Simulation summary

- monoclinic AgBiO<sub>2</sub> (C2/m, No. 12): GGA-PBE (remark: doubtful: it includes the strain energy of another functional's geometry) relative total energy (P4mm phase taken as zero) -215.4 meV/atom
- cubic SrTiO<sub>3</sub> (Pm-3m, No. 221): revPBE (remark: doubtful: it includes the strain energy of another functional's geometry) relative total energy (P4mm phase taken as zero) 2.99 meV/atom